When tetragonal BiLa₂Na₂Cl₅ (space group I4/mmm) is calculated with PET-OMat-S+D3(BJ) (machine-learned potential), the E_form is -1.9 eV per atom.
We ran SevenNet-l3i5 (machine-learned potential) on tetragonal Ru₆Nb₂Ta₃Ti (space group P4mm) and found that its cell volume per atom is 16 Å3/atom.
When alpha-magnesium pyrovanadate (under uniaxial strain of -1% in the [010] direction) is calculated with PET-OMAD-S (machine-learned potential) (remark: without LO-TO splitting), the highest optical phonon frequency at Γ is 985 cm⁻¹.
When tetragonal CoW₂B₂ (space group P4/mbm) is calculated with GGA-PBEsol, the mean density of states in a window of roughly ±0.2 eV centred on EF is 0.651 states/eV per atom.
We ran SCAN+rVV10 on Ir4AgGa3 (space group P4/mmm) (remark: doubtful) and found that its mean density of states in a window of roughly ±0.2 eV centred on EF is 0.329 states/eV per atom.
When trigonal Sr₃Ga₃Ge₂TaO₁₄ (space group P321) (biaxial ε∥ = +1%, (0001) plane) is calculated with HSE, the cell volume per atom is 14 Å3/atom.
When tetragonal NiCoZr₂Sb₂ (space group P-4m2) (at the lattice parameters of Zr₂CoNiBi₂) is calculated with GGA-PBEsol, the elastic stiffness coefficient c33 is 210.4 GPa, the elastic stiffness coefficient c44 is 56.02 GPa, the Poisson's ratio (Hill) is 0.254, the longitudinal sound velocity vl (polycrystalline) is 5.001 km s⁻¹, the polycrystalline shear wave velocity is 2.870 km s⁻¹ and the Debye temperature from elastic wave velocities is 352.5 K.
We ran GGA-PBEsol on tetragonal SnLaO (space group P4/nmm) and found that its compression modulus is 67 GPa.
We ran TPSS on orthorhombic Zr₂PbBaO₆ (space group Pmm2) and found that its calculated Eg is 3.5 eV.
We ran HSE on monoclinic In₃Au₃S₃Te₂Se (space group Cm) (remark: doubtful: this method may have relaxed the cell to another structure than the given one) and found that its mean density of states in a window of roughly ±0.4 eV centred on EF is 0.175 states/eV per atom.
We ran r²SCAN on Ag2Te2Se (space group C2/m) and found that its cell volume per atom is 26 Å3/atom.
When orthorhombic PbInI₃ (space group Cmcm) is calculated with AM05, the polycrystalline shear wave velocity is 0.942 km s⁻¹ and the Debye temperature from elastic wave velocities is 92.58 K.
When tetragonal PdCaCl₄ (space group I4/mcm) (at the lattice parameters of CaCuCl₄) is calculated with HSE, the average distance from each atom to its closest neighbor is 2.406 Å and the average distance from the Pd site to its 4 nearest neighbors is 2.310 Å.
We ran SevenNet-0 (machine-learned potential) on CoNi2In3 (space group P4/mmm) and found that its E_form is 0.0 eV per atom.
When triclinic Sr₂Te₃ (space group P-1) is calculated with r2SCAN+D3(BJ), the CBM effective mass is 0.20 m₀.
We ran MVS on MnFe3N4 (space group P-43m) (remark: doubtful) and found that its reflectivity at 589 nm is 66.45 %, its refractive index at 589 nm is 2.643, its extinction coefficient at 589 nm is 4.271, its refractive index at 193 nm is 1.282 and its extinction coefficient at 193 nm is 1.629.
We ran OFR2 on tetragonal In₅Ag (space group P4/mmm) and found that its mean density of states in a window of roughly ±0.2 eV centred on EF is 0.419 states/eV per atom.
We ran PET-OMAD-S (machine-learned potential) on orthorhombic Al₂ZnW (space group Pmm2) and found that its compression modulus is 136 GPa.
We ran MS-B86bl on tetragonal Cu₂NdGeP (space group I4mm) and found that its cell volume per atom is 16 Å3/atom.
When orthorhombic AlInPSb (space group Pmmm) is calculated with HSE, the mean density of states in a window of roughly ±0.2 eV centred on EF is 0.395 states/eV per atom.
We ran N12 on monoclinic Cd₂Pb₃S₅ (space group C2/m) (remark: doubtful: it includes the strain energy of another functional's geometry) and found that its E_form is -0.4 eV per atom.
When orthorhombic Ga₂ScN₃ (space group Amm2) is calculated with MACE-MPA-0 (machine-learned potential), the frequency of the lowest Γ-point optical mode (negative values denote imaginary frequencies) is -240.6 cm⁻¹.
We ran PET-OMat-S (machine-learned potential) on Tl2CaMn2Te4 (space group C2/m) and found that its E_form is -0.5 eV per atom.
When monoclinic ordered Ge₀.₈Si₀.₂C (space group Cm) is calculated with MACE-MPA-0 (machine-learned potential), the compression modulus is 166 GPa.
We ran MACE-MPA-0 (machine-learned potential) on Hf2TiRu (space group P4/mmm) and found that its E_form is -0.4 eV per atom.
We ran r²SCAN on cubic SnSc₃ (space group Pm-3m) and found that its compression modulus is 67 GPa.
When MgRuIn (space group Amm2) is calculated with r2SCAN+D3(BJ)-ATM, the E_form is -0.1 eV per atom.
When rhombohedral COSe (space group R3m) is calculated with HSE06+D3(BJ), the calculated Eg is 5.1 eV.
When rhombohedral NiPtF₂ (space group R-3m) (biaxial ε∥ = +2.4%, (0001) plane) is calculated with DFT-LDA, the mean density of states in a window of roughly ±0.2 eV centred on EF is 0.958 states/eV per atom, the mean magnitude of the group velocity on the Fermi surface is 2.136 10⁵ m/s, the spin polarisation in the vicinity of the Fermi level is 5.85 % and the largest local spin magnetic moment μ_spin is 1.574 μB.
We ran r²SCAN on orthorhombic NiNbSi (space group Pnma) and found that its cell volume per atom is 13 Å3/atom.
When monoclinic CaSrBa₂Se₃S (space group Pm) is calculated with GGA-PBEsol, the cell volume per atom is 30 Å3/atom.
When GdAsO4 (space group I41/a) (on the lattice of GdTaO4) is calculated with HSE12, the calculated Eg is 6.2 eV.